indium vanadium oxide (In<sub>2</sub>V<sub>2</sub>O<sub>7</sub>) (space group Fd-3m) by DFT-HSE06 -> largest local moment 0.81 μ_B, μ<sub>0M</sub> 0.20 T, energy advantage of parallel spin alignment over the best alternative arrangement 2 meV per magnetic atom
lithium titanium sulfide (LiTi<sub>3</sub>S<sub>6</sub>) (space group P-3m1) by r²SCAN+rVV10 -> calculated bandgap 0.0 eV
LiRh<sub>5</sub>In<sub>6</sub> intermetallic (space group Pmmn), (213) face by r²SCAN+rVV10 -> work function φ 4.6 eV
KNaIr<sub>4</sub>Zn<sub>2</sub>Ge<sub>4</sub> (space group P4mm) by r²SCAN+rVV10 -> volume per atom 19 A^3/atom